Task: estimate the optB88-vdW result for Pt3ZnPbSb (Amm2).
Answer: density of states within about 0.4 eV of the Fermi energy 0.358 states/eV per atom

Q: What does HSE06 give for selenium on the sulfur site (next to 3 Co and 1 S) in CuCo3S8 (R-3) (1 of 16 replaced)?
A: The density of states within about 0.4 eV of the Fermi energy is 0.324 states/eV per atom.

Task: estimate the r2SCAN result for a neutral Ge-on-Pd antisite (10-fold site) in Ca2Pd6Ge3 (P31m) (33-atom cell).
Answer: density of states within about 0.4 eV of the Fermi energy 0.459 states/eV per atom

Task: estimate the HISS result for Al3Pt2 (C2/m).
Answer: density of states within about 0.4 eV of the Fermi energy 0.151 states/eV per atom

Task: estimate the HISS result for a neutral nickel antisite on the copper site (next to 11 Cu and 1 Ni) in Cu5Ni2Co (Pm) (supercell size: 32 atoms) (remark: doubtful: the cells may be in different spin or electronic states, so their differences needn't come from the stated change).
Answer: density of states within about 0.4 eV of the Fermi energy 0.229 states/eV per atom, spin polarisation in the vicinity of the Fermi level -12.90 %, net spin magnetization integrated over the cell 15.79 μB and largest on-site spin moment 2.354 μB

Q: What does r2SCAN give for CuUSb2 (P4/nmm)?
A: The density of states within about 0.4 eV of the Fermi energy is 0.814 states/eV per atom, the spin polarisation in the vicinity of the Fermi level is 75.82 % and the largest on-site spin moment is 2.460 μB.

Task: estimate the WC result for Mo2Nb2CN3 (P3m1).
Answer: density of states within about 0.4 eV of the Fermi energy 0.416 states/eV per atom

Q: What does PBEsol give for a neutral missing carbon atom (site 2 of 3) in Cr2Ti6C3N5 (P1) (supercell size: 32 atoms)?
A: The density of states within about 0.4 eV of the Fermi energy is 0.429 states/eV per atom, the spin polarisation in the vicinity of the Fermi level is -0.08 %, the net spin magnetization integrated over the cell is 5.345 μB and the largest on-site spin moment is 1.755 μB.

Task: estimate the BEEF-vdW result for strontium on the calcium site in Sn2Ca6NS (Fm-3m) (1 of 18 replaced).
Answer: density of states within about 0.4 eV of the Fermi energy 0.515 states/eV per atom

Task: estimate the HSE06 result for a neutral scandium antisite on the silver site in Zn2AgSc (Fm-3m) (supercell size: 32 atoms).
Answer: density of states within about 0.4 eV of the Fermi energy 0.331 states/eV per atom

Q: What does PBEsol give for silicon on the antimony site in FeY6Sb2 (P-62m) (1 of 6 replaced)?
A: The density of states within about 0.4 eV of the Fermi energy is 1.056 states/eV per atom, the spin polarisation in the vicinity of the Fermi level is 4.08 %, the net spin magnetization integrated over the cell is 0.664 μB and the largest on-site spin moment is 1.180 μB.

Q: What does r2SCAN give for PtCuTe4 (P2/m)?
A: The density of states within about 0.4 eV of the Fermi energy is 0.472 states/eV per atom.

Q: What does r2SCAN give for Cr4LuLa3C2Si4 (Amm2)?
A: The density of states within about 0.4 eV of the Fermi energy is 0.717 states/eV per atom and the energy relative to the composition-weighted average of La2Cr2CSi2 and Lu2Cr2CSi2 in their I4/mmm forms is 16.09 meV atom⁻¹.

Q: What does r²SCAN+rVV10 give for CoRh7 (Fm-3m) (remark: not the ground state)?
A: The density of states within about 0.4 eV of the Fermi energy is 1.113 states/eV per atom, the spin polarisation in the vicinity of the Fermi level is -6.31 % and the largest on-site spin moment is 2.323 μB.

Q: What does r2SCAN give for CuTi3 (Pm-3n)?
A: The density of states within about 0.4 eV of the Fermi energy is 1.127 states/eV per atom.

Q: What does PBEsol give for Cu8Ag (C2/m)?
A: The density of states within about 0.4 eV of the Fermi energy is 0.297 states/eV per atom.